DFT results

In the lab, undoped Cu2SiS3 (phase not stated) shows a band gap of 2.56 eV.
Task: estimate the HSE result for the Ni_Cu defect in Cu₂SiS₃ (Cmc2₁) (1 out of 12).
Answer: computed largest energy gap near the Fermi level 2.343 eV, computed energy gap between occupied and unoccupied states 2.343 eV, total spin moment ms of the cell 1 μB and largest on-site spin moment 0.948 μB

Q: What does SOGGA give for ZnGa₅O₈ (I4̄m2)?
A: The DOS near EF (about ±0.4 eV) is 0.079 states/eV per atom.